Calculated properties

DFT-r2SCAN predicts that SrRhSb in Pnma has a reflectivity (450 nm) of 32 %, a reflectivity (550 nm) of 31 %, a reflectivity (633 nm) of 38 % and a reflectivity (650 nm) of 41 %.
DFT-r2SCAN predicts that ZrAuZn₂ in Cmcm has a reflectivity (450 nm) of 54 %, a reflectivity (550 nm) of 56 %, a reflectivity (633 nm) of 56 % and a reflectivity (650 nm) of 54 %.
DFT-r2SCAN predicts that SrYNi2P2 in P63/mmc has a reflectivity (450 nm) of 27 %, a reflectivity (550 nm) of 51 %, a reflectivity (633 nm) of 51 % and a reflectivity (650 nm) of 49 %.
DFT-r2SCAN predicts that AgZnIn₂ in R-3m has a reflectivity (450 nm) of 82 %, a reflectivity (550 nm) of 81 %, a reflectivity (633 nm) of 81 % and a reflectivity (650 nm) of 80 %.
DFT-r2SCAN predicts that Sr₂AuN in Cmcm has a reflectivity (450 nm) of 32 %, a reflectivity (550 nm) of 39 %, a reflectivity (633 nm) of 45 % and a reflectivity (650 nm) of 43 %.
DFT-r2SCAN gives NaMo₃Se₃ in P6₃/m a reflectivity (450 nm) of 42 %, a reflectivity (550 nm) of 41 %, a reflectivity (633 nm) of 37 % and a reflectivity (650 nm) of 36 %.
DFT-r2SCAN gives Ba4Zn3In in I4/mmm a reflectivity (450 nm) of 66 %, a reflectivity (550 nm) of 61 %, a reflectivity (633 nm) of 60 % and a reflectivity (650 nm) of 59 %.
DFT-r2SCAN gives Ag₅Ga₄Sn in C2/m a reflectivity (450 nm) of 82 %, a reflectivity (550 nm) of 84 %, a reflectivity (633 nm) of 85 % and a reflectivity (650 nm) of 85 %.
DFT-r2SCAN gives Ti2Pt4Cu3 in C2/m a reflectivity (450 nm) of 56 %, a reflectivity (550 nm) of 56 %, a reflectivity (633 nm) of 58 % and a reflectivity (650 nm) of 58 %.
DFT-r2SCAN predicts that CaMgPt₂P₂ in Pmc2₁ has a reflectivity (450 nm) of 43 %, a reflectivity (550 nm) of 44 %, a reflectivity (633 nm) of 44 % and a reflectivity (650 nm) of 45 %.
DFT-r2SCAN gives CaLaGa₄ in Immm a reflectivity (450 nm) of 46 %, a reflectivity (550 nm) of 45 %, a reflectivity (633 nm) of 50 % and a reflectivity (650 nm) of 52 %.
DFT-r2SCAN predicts that SrLaIr₂Ge₄ in Amm2 has a reflectivity (450 nm) of 40 %, a reflectivity (550 nm) of 46 %, a reflectivity (633 nm) of 52 % and a reflectivity (650 nm) of 52 %.
r²SCAN+rVV10 predicts that La₂SnTe in R-3m has a reflectivity (450 nm) of 36 %, a reflectivity (550 nm) of 37 %, a reflectivity (633 nm) of 37 % and a reflectivity (650 nm) of 37 %.
DFT-r2SCAN predicts that Cu₃GeS₄ in Pmn2₁ has a reflectivity (450 nm) of 22 %, a reflectivity (550 nm) of 23 %, a reflectivity (633 nm) of 18 % and a reflectivity (650 nm) of 17 %.
r²SCAN+rVV10 predicts that Mg₂In₅Bi₅ in C2/m has a reflectivity (450 nm) of 69 %, a reflectivity (550 nm) of 70 %, a reflectivity (633 nm) of 70 % and a reflectivity (650 nm) of 69 %.
DFT-r2SCAN predicts that Nb₂Ru₃Ir₃ in Pmmm has a reflectivity (450 nm) of 68 %, a reflectivity (550 nm) of 60 %, a reflectivity (633 nm) of 59 % and a reflectivity (650 nm) of 59 %.
DFT-r2SCAN gives CaLaSn in I4/mmm a reflectivity (450 nm) of 48 %, a reflectivity (550 nm) of 47 %, a reflectivity (633 nm) of 48 % and a reflectivity (650 nm) of 48 %.
DFT-r2SCAN predicts that SrCa₄Al₅Sn in P-6m2 has a reflectivity (450 nm) of 56 %, a reflectivity (550 nm) of 57 %, a reflectivity (633 nm) of 54 % and a reflectivity (650 nm) of 52 %.
DFT-r2SCAN gives LaPtAuGa₂ in P4/nmm a reflectivity (450 nm) of 44 %, a reflectivity (550 nm) of 57 %, a reflectivity (633 nm) of 60 % and a reflectivity (650 nm) of 60 %.
DFT-r2SCAN gives Pd₆Cu₂Au in Fmmm a reflectivity (450 nm) of 59 %, a reflectivity (550 nm) of 66 %, a reflectivity (633 nm) of 68 % and a reflectivity (650 nm) of 69 %.
DFT-r2SCAN predicts that CuAuTeSe₃ in P2₁/m has a reflectivity (450 nm) of 44 %, a reflectivity (550 nm) of 47 %, a reflectivity (633 nm) of 46 % and a reflectivity (650 nm) of 46 %.
r²SCAN+rVV10 predicts that BiNb3Te3 in P63/m has a reflectivity (450 nm) of 39 %, a reflectivity (550 nm) of 41 %, a reflectivity (633 nm) of 44 % and a reflectivity (650 nm) of 45 %.
DFT-r2SCAN predicts that Ba₂Pd₃AgGa₄ in P-4m2 has a reflectivity (450 nm) of 55 %, a reflectivity (550 nm) of 72 %, a reflectivity (633 nm) of 68 % and a reflectivity (650 nm) of 68 %.
DFT-r2SCAN predicts that BaNi₂Zn₃ in Cmcm has a reflectivity (450 nm) of 45 %, a reflectivity (550 nm) of 53 %, a reflectivity (633 nm) of 61 % and a reflectivity (650 nm) of 62 %.
DFT-r2SCAN predicts that MgHf₂N₃ in Pnma has a reflectivity (450 nm) of 9 %, a reflectivity (550 nm) of 28 %, a reflectivity (633 nm) of 50 % and a reflectivity (650 nm) of 54 %.
DFT-r2SCAN gives PdAu4In2 in Cmmm a reflectivity (450 nm) of 60 %, a reflectivity (550 nm) of 60 %, a reflectivity (633 nm) of 64 % and a reflectivity (650 nm) of 66 %.
DFT-r2SCAN gives TaRhPdPt in I-4m2 a reflectivity (450 nm) of 52 %, a reflectivity (550 nm) of 52 %, a reflectivity (633 nm) of 51 % and a reflectivity (650 nm) of 52 %.
DFT-r2SCAN gives ErReB4 in Pbam a reflectivity (450 nm) of 42 %, a reflectivity (550 nm) of 44 %, a reflectivity (633 nm) of 45 % and a reflectivity (650 nm) of 45 %.
DFT-r2SCAN predicts that Mg₄PtAu in P4/mmm has a reflectivity (450 nm) of 78 %, a reflectivity (550 nm) of 73 %, a reflectivity (633 nm) of 77 % and a reflectivity (650 nm) of 77 %.
DFT-r2SCAN gives YCuSb₂ in P4/nmm a reflectivity (450 nm) of 48 %, a reflectivity (550 nm) of 48 %, a reflectivity (633 nm) of 50 % and a reflectivity (650 nm) of 50 %.
DFT-r2SCAN predicts that MgZr₂N in R3m has a reflectivity (450 nm) of 43 %, a reflectivity (550 nm) of 48 %, a reflectivity (633 nm) of 48 % and a reflectivity (650 nm) of 50 %.
DFT-r2SCAN predicts that Sr₂Pd₃Al₄Ge in P-4m2 has a reflectivity (450 nm) of 60 %, a reflectivity (550 nm) of 69 %, a reflectivity (633 nm) of 70 % and a reflectivity (650 nm) of 70 %.